At the PBEsol level, FeTaNbS6 (#1) (remark: doubtful: it includes the strain energy of another functional's geometry) shows a ΔE_mix vs. Cm FeTa2S6 and Cm FeNb2S6 of -0.343 meV atom⁻¹.